Simulation summary

An O atom (neighbours Ga at 1.82 Å (which has 4 O), Zn at 2.04 Å (4 O), In at 2.15 Å (5 O); 4.0 Å from the defect) at an O vacancy (charge 0; the missing O was bonded to 2 In and 1 Zn; nearest metals Zn at 1.6 Å, In at 1.9 Å, In at 1.9 Å, Ga at 3.3 Å and Zn at 3.6 Å) in amorphous InGaZnO4 (cooled at 3 K/ps) was studied in r2SCAN with half a core hole (remark: such values missed their lab check; a learned potential made the glass), where its shift in the O K-edge absorption threshold with respect to the same atom without the defect equals -0.39 eV and its shift of the intensity-weighted mean energy of the O K-edge absorption vs. the same atom with the defect absent equals -0.06 eV.